Calculated properties

When the reaction SiH3(NiPr2) → C6H16NSi* + H* (by C-H scission; SiH3(NiPr2) = (diisopropylamino)silane) at a full inhibitor layer of aniline (bound by aniline → C6H6N* + ½ H2; 5.4 per nm²) on clean copper (111) surface (1.48 nm² supercell) is calculated with optB88-vdW//r²SCAN+rVV10 (remark: not checked against measurements; a surface atom is drawn up, over an unknown barrier; from a constrained structure, not a true saddle), the transition-state energy relative to the separated reactants is 2.64 eV, the activation barrier from the adsorbed state is 3.23 eV and the transition-state energy difference between the inhibited and uninhibited surfaces (inhibited − uninhibited, each at its best site) is 2.21 eV. We ran HSE06-D3(BJ)//r²SCAN+rVV10 on the reaction [C6H5S]* + HfCp(NMe2)3 → NMe2* + [C6H5S]Hf(C5H5)(NMe2)2 (HfCp(NMe2)3 = (cyclopentadienyl)tris(dimethylamido)hafnium) at a full inhibitor layer of benzenethiol (bound by PhSH + OH* → C6H5S* + H2O; 4.2 per nm²) on OH-terminated amorphous HfO2 (6.7 OH nm⁻²) (1.19 nm² supercell) (remark: not checked against measurements; a higher saddle may lie on the way; from a constrained structure, not a true saddle; one patch of a glass that a learned potential made) and found that its transition-state energy relative to the separated reactants is 2.49 eV and its activation barrier from the adsorbed state is 3.38 eV. We ran rev-vdW-DF2//r²SCAN+rVV10 on the reaction O-[C2H5]* + MoO2Cl2 → O-MoO2Cl* + [C2H5]Cl at a full inhibitor layer of iodoethane (bound by EtI + H* → C2H5* + HI; 4.5 per nm²) on amorphous Al2O3 with 7.2 OH per nm² (1.11 nm² cell) (remark: not checked against measurements; from a constrained structure, not a true saddle; one patch of a glass that a learned potential made; the slab has a lower form) and found that its transition-state energy relative to the separated reactants is 0.71 eV and its activation barrier from the adsorbed state is 1.49 eV. We ran PBE0-D3(BJ) on r²SCAN+rVV10 geometries on the reaction Si-N + HCl → Si-Cl + H-N of one molecule with one Si-N bond in amorphous SiCN:H dielectric whose H atomic fraction is 39% (represented by Si36N22C28H54) (one typical site, r(Si–N) = 1.77 Å, CN of attacked Si = 1 N + 3 C, CN of leaving N = 3 Si, θ(Si–N–Si) = 113°, 119° from the reacting bond) (remark: barely checked against measurements; the glass is a bond-switching model; probably about 0.2 eV too low, to judge by coupled cluster on molecules; the highest of 2 saddles) and found that its reaction barrier measured from the free molecule and the empty glass is 1.14 eV and its barrier height from the molecule's lowest-energy configuration adjacent to the bond is 1.54 eV. When the reaction [C6H4N3]* + Hf(NMe2)4 → NMe2* + [C6H4N3]Hf(NMe2)3 (Hf(NMe2)4 = tetrakis(dimethylamido)hafnium) at a full inhibitor layer of benzotriazole (bound by benzotriazole + OH* → C6H4N3* + H2O; 2.1 per nm²), less one molecule per cell, on OH-terminated amorphous SiO2 (4.1 OH nm⁻²) (1.45 nm² supercell) is calculated with rev-vdW-DF2//r²SCAN+rVV10 (remark: not checked against measurements; an unconfirmed saddle; one patch of a glass that a learned potential made; the reference layer relaxed to a lower form; the slab has a lower form), the transition-state energy relative to the separated reactants is -0.44 eV and the activation barrier from the adsorbed state is 0.30 eV. When the reaction Mo(CO)6 → MoC6O6(NH2)* (in which the surface's Si-N bond parts, with what it took from the surface in brackets) at a full inhibitor layer of CF3COOH (bound by CF3COOH + NH2* → C2O2F3* + NH3; 3.4 per nm²), less one molecule per cell, on non-crystalline Si3N4 with 4.3 surface NH2 and 4.3 surface NH per square nanometer (1.16 nm² supercell) is calculated with HSE06-D3(BJ)//r²SCAN+rVV10 (remark: not checked against measurements; its edge-sharing tetrahedra may be unusually reactive; one patch of a glass that a learned potential made; the slab has a lower form), the transition-state energy relative to the separated reactants is 1.63 eV, the activation barrier from the adsorbed state is 2.29 eV, the transition-state energy difference between the inhibited and uninhibited surfaces (inhibited − uninhibited, each at its best site) is 0.75 eV and the ΔE, separated reactants → adsorbed products is -0.18 eV. When the reaction [C2H5O]* + HfI4 → I* + [C2H5O]HfI3 at a full inhibitor layer of ethanol (bound by EtOH → C2H5O* + ½ H2; 5.7 per nm²) on clean ruthenium (0001) surface (1.57 nm² supercell) is calculated with optB88-vdW//r²SCAN+rVV10 (remark: not checked against measurements; a lower path may exist; from a constrained structure, not a true saddle; the top may be a constrained point on the way into the layer), the transition-state energy relative to the separated reactants is 0.41 eV. We ran r²SCAN on r²SCAN+rVV10 geometries on the reaction Ge-O + HF → Ge-F + H-O of one molecule with one Ge-O bond in amorphous GeO2 (at one 1.76 Å bond picked for a low transition state, with the attacked Ge bonded to 4 O, and the leaving O to 2 Ge at an angle of 110° to the bond) (remark: barely checked against measurements; a learned potential made the glass; probably about 0.2 eV too low, to judge by coupled cluster on molecules; the attacked bond doesn't fully break) and found that its reaction barrier measured from the free molecule and the empty glass is 0.07 eV. We ran HSE06-D3(BJ)//r²SCAN+rVV10 on the reaction O-[C4H12NSi]* + MoCl5 → O-MoCl4* + [C4H12NSi]Cl* at a full inhibitor layer of bis(dimethylamino)dimethylsilane (bound by SiMe2(NMe2)2 + H* → SiC4H12N* + C2H7N; 2.0 per nm²), less one molecule per cell, on amorphous TiO2 with 4.1 OH per nm² (1.46 nm² cell) (remark: not checked against measurements; an unconfirmed saddle; one patch of a glass that a learned potential made) and found that its transition-state energy relative to the separated reactants is -0.14 eV and its activation barrier from the adsorbed state is 1.50 eV. When the reaction MoCl5 → MoCl4* + Cl* at a full inhibitor layer of benzenethiol (bound by PhSH → C6H5S* + ½ H2; 2.8 per nm²), less one molecule per cell, on clean TiN(100) (1.78 nm² supercell) is calculated with r²SCAN+rVV10 (remark: not checked against measurements; an unconfirmed saddle; the inhibitors move aside, over an unknown barrier), the transition-state energy relative to the separated reactants is -4.22 eV, the activation barrier from the adsorbed state is 1.21 eV and the transition-state energy difference between the inhibited and uninhibited surfaces (inhibited − uninhibited, each at its best site) is 1.41 eV. When the reaction [C5H13O2Si]* + Hf(NMe2)4 → NMe2* + [C5H13O2Si]Hf(NMe2)3* (Hf(NMe2)4 = tetrakis(dimethylamido)hafnium) at a full inhibitor layer of trimethoxy(propyl)silane (bound by Si(nPr)(OMe)3 → SiC5H13O2* + CH2O* + ½ H2; 2.0 per nm²) on clean molybdenum (110) surface (1.54 nm² supercell) is calculated with optB88-vdW//r²SCAN+rVV10 (remark: not checked against measurements; an unconfirmed saddle), the transition-state energy relative to the separated reactants is 1.56 eV and the activation barrier from the adsorbed state is 2.54 eV. We ran r²SCAN+rVV10 on the reaction [C2H3O2]* + AlMe2(OiPr) → Me* + [C2H3O2]AlMe(OiPr)* (AlMe2(OiPr) = isopropoxodimethylaluminium) at a full inhibitor layer of acetic acid (bound by AcOH → C2H3O2* + ½ H2; 7.4 per nm²), less one molecule per cell, on bare W(110) (1.48 nm² cell) (remark: not checked against measurements) and found that its transition-state energy relative to the separated reactants is 1.63 eV, its activation barrier from the adsorbed state is 2.09 eV and its ΔE, separated reactants → adsorbed products is 0.86 eV. We ran r²SCAN on r²SCAN+rVV10 geometries on the reaction Si-C + H2O → Si-OH + H-C of one molecule with one Si-C bond in amorphous Si-O-C network in which 9% of the atoms are C and none are H (model stoichiometry Si42C10O64) (mean of representative bonds, n = 3) (remark: barely checked against measurements; the glass is a bond-switching model; probably about 0.2 eV too low, to judge by coupled cluster on molecules) and found that its reaction barrier measured from the free molecule and the empty glass is 2.58 eV and its barrier height from the molecule's lowest-energy configuration adjacent to the bond is 2.41 eV. When the reaction [C4H10O3P]H* + HfCl4 → [C4H10O3P]HfCl3* + HCl at a full inhibitor layer of butylphosphonic acid (bound by BuPO3H2 + OH* → PC4H10O3* + H2O; 4.5 per nm²) on hydroxylated monoclinic ZrO2(-111), with 4.5 bridging OH per nm² (1.33 nm² cell) is calculated with r²SCAN+rVV10 (remark: not checked against measurements; an unconfirmed saddle; the reference layer relaxed to a lower form), the transition-state energy relative to the separated reactants is 0.13 eV and the activation barrier from the adsorbed state is 1.45 eV. We ran optB88-vdW//r²SCAN+rVV10 on the reaction CoCp2 → Co(C5H5)* + C5H5* (CoCp2 = bis(cyclopentadienyl)cobalt) at a full inhibitor layer of (dimethylamino)trimethylsilane (bound by SiMe3(NMe2) → SiC5H14N* + ½ H2; 2.0 per nm²), less one molecule per cell, on bare Co(0001) (1.47 nm² cell) (remark: not checked against measurements; from a constrained structure, not a true saddle; the inhibitors move aside, over an unknown barrier) and found that its transition-state energy relative to the separated reactants is -0.01 eV, its activation barrier from the adsorbed state is 1.35 eV and its transition-state energy difference between the inhibited and uninhibited surfaces (inhibited − uninhibited, each at its best site) is 0.82 eV.